First-principles data

When a C atom (bonded to 3 H and N; C-N 1.47 Å) of intact adsorbed Sn(NMe2)4 on bare amorphous InGaZnO4 (coverage 0.86 per nm²) is calculated with r²SCAN ΔSCF on r²SCAN+rVV10 geometries (remark: not checked against measurements; one small patch, and a learned potential made the glass), the shift in C 1s binding energy from that of C bonded to 3 H and N in tetrakis(dimethylamido)tin(IV) vapour is 0.70 eV, the C 1s XPS binding energy shift due to initial-state effects, relative to C attached to 3 H and N in tetrakis(dimethylamino)tin (TDMASn) vapor is 1.96 eV and the final-state (screening) part of the C 1s shift (relative to C bonded to 3 H and N in gaseous Sn(NMe2)4) is -1.26 eV.

When a C atom (in C2CoNO3; bonded to O and Co, and to 2 Ru and Al of the surface) of reacted Co(CO)3(NO) (split into C2CoNO3 (on Al and Ru) and CO (on Ru)) on clean RuAl(110) (coverage = 1.00/nm2) is calculated with PBEsol ΔSCF on r²SCAN+rVV10 geometries (remark: not checked against measurements; other products may be lower), the ΔBE(C 1s) vs. C bonded to O and Co in Co(CO)3(NO)(g), bare-surface work function added is -3.56 eV.